Simulation summary

Q: What does PBEsol on r²SCAN+rVV10 geometries give for LaAlO3 (perovskite) (pseudomorphic (001) layer, equibiaxial strain -1%, crystal symmetry I4/mcm, pseudocubic axis convention a ≤ b) (remark: not checked against measurements)?
A: The mean Born effective charge of La along a is 4.38 e, the mean Born effective charge of La along b is 4.38 e, the mean Born effective charge of La along c is 4.60 e, the mean Born effective charge of Al along a is 2.91 e, the mean Born effective charge of Al along b is 2.91 e and the mean Born effective charge of Al along c is 2.91 e.

Q: What does PBEsol on r²SCAN+rVV10 geometries give for LaLuO3 (perovskite) (orthorhombic Pnma, fully relaxed, pseudocubic setting with a ≤ b ≤ c) (remark: not checked against measurements)?
A: The mean Born effective charge of La along a is 3.81 e, the mean Born effective charge of La along b is 4.30 e, the mean Born effective charge of La along c is 4.30 e, the mean Born effective charge of Lu along a is 3.79 e, the mean Born effective charge of Lu along b is 3.84 e and the mean Born effective charge of Lu along c is 3.84 e.

Task: estimate the PBEsol on r²SCAN+rVV10 geometries result for anatase TiO2 with 2 La for Ti and 2 interstitial Li in 8 formula units (lowest arrangement found, stress-free, space group P-1, the ideal anatase cell's axes a ≤ b) (remark: not checked against measurements; the anatase cell is partly reconstructed).
Answer: mean Born effective charge of La along a 4.30 e, mean Born effective charge of La along b 4.38 e, mean Born effective charge of La along c 4.39 e, mean Born effective charge of Ti along a 6.46 e, mean Born effective charge of Ti along b 5.74 e and mean Born effective charge of Ti along c 5.33 e

Task: estimate the PBEsol on r²SCAN+rVV10 geometries result for perovskite SrTiO3 with 1 La and 1 Li both substituting for Sr per 4 formula units (most favorable arrangement found, cell and ions relaxed, space group Cm (No. 8), referred to pseudo-cubic axes a ≤ b ≤ c) (remark: not checked against measurements).
Answer: mean Born effective charge of La along a 3.89 e, mean Born effective charge of La along b 4.37 e, mean Born effective charge of La along c 4.15 e, mean Born effective charge of Ti along a 6.66 e, mean Born effective charge of Ti along b 6.14 e and mean Born effective charge of Ti along c 6.10 e